{"formula": "ordered Zn0.5Cd0.5Te", "sg": "P-4m2", "xc": "DFT-PBEsol", "bulk modulus B0 [GPa]": 46}
{"formula": "GaAl4B3As8", "sg": "Cm", "xc": "SevenNet-0 (machine-learned potential)", "bulk modulus B0 [GPa]": 76}